First-principles data

the Au-Ag compound AuAg (space group Pm-3m, no. 221) was studied in RPA@r²SCAN (remark: doubtful: it includes the strain energy of another functional's geometry), where its energy relative to the P21/m phase equals 43.17 meV/atom.